DFT results

LDA gives perovskite-type SrTiO3 in which barium replaces 4 of the strontium atoms in 8 formula units (one quasi-random cell, (110) film clamped to the lattice of SrRuO3, space group Ama2) (remark: not checked against measurements; functionals give different space groups; for one orientation of the dopants) a strain energy E_strain relative to the zero-stress cell of 11.6 meV per formula unit, an average in-plane stress (tensile positive) of -3.6 GPa and an in-plane biaxial strain (tensile positive) of -0.94 %.